DFT results

## HgPo (space group Fm-3m)
r²SCAN results
elastic shear modulus: 15 GPa
E: 41 GPa

## Sc3Fe4Ge4 (space group Immm), (011) surface, slab: large
learned potential, on a structure that it relaxed and DFT didn't results
MLIP adsorption energy of N (MLIP-relaxed structure, no DFT relaxation): -0.71 eV

## TiZr4N5 (space group C2/m, No. 12), neutral missing N atom, N-rich
r²SCAN results
ΔEf: 3.30 eV

## BiYCaSrO6 (space group P-1, No. 2), (1-10) face
r²SCAN results
surface energy per unit area: 1.17 J m-2

## RuLa5Te4 (space group C2/m, No. 12), (101) face
r²SCAN results
WF: 2.78 eV

## Y3Rh5Ga2 (space group R-3m)
r²SCAN results
magnetic moment per atom: 0.00 μB/atom

## V3WO20P4 (space group P2, No. 3)
r²SCAN+rVV10 results
D_calc: 4.21 g/cm³
energy above the lowest-energy combination of other phases: 1 meV/atom
atomisation energy per atom: 5.82 eV/atom
density of states at the Fermi energy: 0.35 per eV per atom

## TaYGe (space group P4/nmm, No. 129)
r²SCAN results
D_calc: 8.98 g/cm³
energy above the lowest-energy combination of other phases: 4 meV/atom
atomisation energy per atom: 6.02 eV/atom
density of states at the Fermi energy: 0.31 per eV per atom

## Ho3Ga5O12 (space group Ia-3d)
HSE06 results
remark: 4f levels left out
calculated band-gap energy: 5.31 eV

## VFe3Al2 (space group Cmmm)
r²SCAN results
elastic shear modulus: 91 GPa
E: 214 GPa

## In8NiLi2 (space group P4/mmm, No. 123)
r²SCAN results
elastic shear modulus: 20 GPa
E: 52 GPa

## ZnNi2Gd2 (space group Immm, No. 71), (001) face
r²SCAN results
surface energy per unit area: 1.20 J m-2